DFT results

PBEsol at r2SCAN's lattice predicts that a H–Li defect pair (H_i–Li_Ga) in GaN (q = -1, C3v) has a bond length r(H–N) in the defect centre of 1.026 angstrom and a bond length r(Li–H) in the defect centre of 1.823 angstrom.

RPBE predicts that a H–vacancy defect pair (H_i–Vac_B) in h-BN (P6_3/mmc) (experimental lattice parameters, q = -1, point group C_2v) has a bond length r(H–N) in the defect centre of 1.027 angstrom and a d(H···N) from the defect H to the closest acceptor it faces of 1.832 angstrom.

RPBE at r2SCAN's lattice predicts that a H–vacancy defect pair (H_i–Vac_Si) in beta-Si3N4 (q = -3, point group Cs) has a bond length r(H–N) in the defect centre of 1.033 angstrom and a d(H···N) from the defect H to the closest acceptor it faces of 2.145 angstrom.